* rutile VO2(100), thickness t = 11.4 Å: GGA-PBEsol work function φ 5.8 eV; vs measured: VO2 (P21/c): work function 4.81 eV
* In2AgNa3 (Fd-3m), substitutional Mg impurity at the Ag site, 1 out of 4: rev-vdW-DF2 (remark: doubtful: it includes the strain energy of another functional's geometry) substitutional energy 0.1 eV
* K3Au3Sb2 (R-3m), Mg substituting for Au, 1 in 12: LDA (remark: doubtful: it includes the strain energy of another functional's geometry) substitutional energy -0.3 eV
* RhPt (R-3m): r²SCAN ΔH_f 0.0 eV/atom
* SeS2 (C2): PBE+D3(BJ) (remark: doubtful) lattice parameter a 7.477 angstrom, length of lattice vector b 3.991 angstrom
* FeCoB2 (Pmn21), (100) surface, 7.5 Å film: MACE-MPA-0 (machine-learned potential) surface energy γ 2.7 J/m2
* SnPbLa2O6 (R-3), neutral La vacancy defect, 30-atom simulation cell: GGA-PBE (remark: doubtful) net μ_spin per cell 0.121 μ_B, largest atomic spin magnetic moment 0.025 μ_B
* Pb3ZrHfSnO9 (Cm): r²SCAN (remark: doubtful: it includes the strain energy of another functional's geometry) ΔH_f -2.5 eV/atom
* HfZrO4, (001) film, about 8 Å thick ({101} on the underlying tetragonal axes), with S for the outermost O: HSE06@PBE theoretical minimum direct band gap 3.407 eV
* LaFe4Sb12 (Im-3): GGA-PBE near-Fermi-level density of states (DOS, window half-width ≈ 0.4 eV) 0.360 states/eV per atom, spin polarization near E_F -41.89 %, largest atomic spin magnetic moment 0.309 μ_B
* tetragonal SiS2(110) (I-42d), thickness t = 13.3 Å: GGA-PBEsol electron affinity χ 4.3 eV
* ZnFe5O8 (F-43m), neutral antisite Zn on the Fe sublattice (4-fold site), 28-atom simulation cell: GGA-PBEsol (remark: doubtful) near-Fermi-level density of states (DOS, window half-width ≈ 0.4 eV) 1.051 states/eV per atom, spin polarization near E_F -14.20 %, net μ_spin per cell 16.72 μ_B, largest atomic spin magnetic moment 3.249 μ_B